Simulation summary

| Formula | Symmetry | System | Functional | Remark | Result |
|---|---|---|---|---|---|
| Hf4S5Te3 | Pm | neutral missing hafnium atom (VHf) (site 4 of 4), calculated in a cell of 24 atoms | r2SCANh | - | calculated widest band gap in the vicinity of the Fermi level 0.816 eV; calculated occupied-unoccupied gap 0.816 eV |
| Au2AgCuO4 | P2_1/m | - | BEEF-vdW | doubtful: it includes the strain energy of another functional's geometry | formation energy -0.11 eV atom⁻¹ |